coincidence interface of Rh(111) with N-terminated TiN(111), 16:13 lattice match, 13.9° rotation, strains of -0.4% and -0.4% in TiN by RPBE (remark: not checked against measurements; an idealized interface) -> work of cleaving inside the Rh, leaving its interfacial layer attached 3.56 J/m²
coincidence interface of Rh(111) with O-terminated α-quartz SiO2(0001), 13:4 lattice match, 13.9° rotation, strains of -1.5% and -1.5% in SiO<sub>2</sub> by r²SCAN+rVV10 (remark: not checked against measurements; an idealized interface; the bare oxygen-rich face may have a lower form; its electronic or magnetic state is unsure; the clean interface may be only metastable) -> work of cleaving inside the Rh, leaving its interfacial layer attached 5.44 J/m²